Computed values

| Crystal | System | Theory | Remark | Minimum Zr–Hf separation across the vacancy [Å] |
|---|---|---|---|---|
| an O vacancy in a stack of orthorhombic Hf0.5Zr0.5O2 between W(001) electrodes | 4.0 Å from the electrode's outer plane at interface 2, in the orthorhombic Hf0.5Zr0.5O2, at a site bonded to 1 Hf + 2 Zr, 7.5×10¹³ per cm² | DFT-r2SCAN | one site in one model | 3.18 |